DFT results

PBEsol run on (131) twin-boundary diffusion of interstitial C in C54 TiSi2, a, b, c in order of increasing length (remark: not checked against measurements) finished: defect segregation energy with respect to bulk TiSi2 (negative = bound) = -1.22 eV